Calculated properties

HSE run on KMnNpTe₃ (space group P2₁/m, no. 11) finished: calculated least direct gap = 1.79 eV
HSE run on AgAuS₂ (space group P2₁/c, no. 14) finished: calculated least direct gap = 1.39 eV, calculated band gap with spin-orbit coupling = 0.89 eV, calculated least direct gap with spin-orbit coupling = 1.42 eV
HSE run on Cs2B4O5(OH)4·H2O (space group P-1) finished: calculated least direct gap = 6.95 eV, calculated band gap with spin-orbit coupling = 6.91 eV
HSE run on ThS₂Br₂ (space group C2/m, no. 12) finished: calculated least direct gap = 3.09 eV, calculated band gap with spin-orbit coupling = 3.08 eV, calculated least direct gap with spin-orbit coupling = 3.09 eV
r²SCAN+rVV10 run on AlSBr (space group Pca2₁, no. 29) finished: calculated least direct gap = 4.39 eV
HSE run on Cu3Ga3Te4Se2 (space group Cc) finished: calculated least direct gap = 1.12 eV, calculated band gap with spin-orbit coupling = 0.92 eV, calculated least direct gap with spin-orbit coupling = 0.92 eV
HSE run on Rb2LaMg3F12 (space group R-3m) finished: calculated least direct gap = 0.19 eV
HSE run on SrMn₂CrF₈ (space group Cmmm, no. 65) finished: calculated least direct gap = 3.38 eV
r²SCAN run on ordered Rb₀.₅K₁.₅MoO₄ (space group P3̄m1, no. 164) finished: calculated least direct gap = 5.02 eV
HSE run on Lu₂Co(SO₄)₂(TeO₃)₂ (space group P1̄, no. 2) finished: calculated least direct gap = 4.74 eV, calculated band gap with spin-orbit coupling = 4.58 eV
HSE run on Bi₂NiMnO₆ (bismuth nickel manganese oxide) (space group C2/c, no. 15) finished: calculated least direct gap = 2.28 eV, calculated band gap with spin-orbit coupling = 2.12 eV
r²SCAN run on LiCa2CuN2 (space group P42/mnm) finished: calculated least direct gap = 1.29 eV
GW (G₀W₀@HSE06) run on Ag2HgSnTe3S (space group Cm) finished: calculated least direct gap = 0.73 eV, quasiparticle weight at valence top = 0.75, quasiparticle weight at conduction bottom = 0.76, calculated band gap with spin-orbit coupling = 0.59 eV, calculated least direct gap with spin-orbit coupling = 0.61 eV
HSE run on C₈H₁₂N₂S₂Zn₂ (space group Cmc2₁, no. 36) finished: calculated least direct gap = 4.35 eV, calculated band gap with spin-orbit coupling = 4.28 eV
r²SCAN+U run on mullite-type SmMn₂O₅ (remark: 4f levels left out) finished: calculated least direct gap = 1.84 eV
r²SCAN+rVV10 run on C₁₀H₁₈N₂S₂ (space group C2/c, no. 15) finished: calculated least direct gap = 1.88 eV
HSE run on Pb(BF₄)₂ (space group C2/m, no. 12) finished: calculated least direct gap = 7.98 eV, calculated band gap with spin-orbit coupling = 6.85 eV, calculated least direct gap with spin-orbit coupling = 7.20 eV
HSE run on K₃NiPd₂O₆ (space group C2/m, no. 12) finished: calculated least direct gap = 0.71 eV
HSE run on Sn₂Te₃ (space group Pnma, no. 62) finished: calculated least direct gap = 0.57 eV, calculated band gap with spin-orbit coupling = 0.38 eV, calculated least direct gap with spin-orbit coupling = 0.56 eV
r²SCAN+rVV10 run on Sr₅Bi₃H (space group I4/mcm, no. 140) finished: calculated least direct gap = 1.14 eV, calculated band gap with spin-orbit coupling = 0.33 eV
r²SCAN+rVV10 run on plumboselite (Pb3O2(SeO3)) (space group Cmc21) finished: calculated least direct gap = 3.00 eV, calculated band gap with spin-orbit coupling = 2.78 eV
HSE run on NaH₂PO₄·H₂O (space group Pna2₁, no. 33) finished: calculated least direct gap = 7.15 eV, calculated band gap with spin-orbit coupling = 7.15 eV
r²SCAN+U run on BaPu(BO₃)₂ (space group R3̄, no. 148) finished: calculated least direct gap = 1.73 eV, calculated band gap with spin-orbit coupling = 1.89 eV
HSE run on C₁₃H₁₁ClN₂O₂ (space group P1̄, no. 2) finished: calculated least direct gap = 4.24 eV, calculated band gap with spin-orbit coupling = 4.20 eV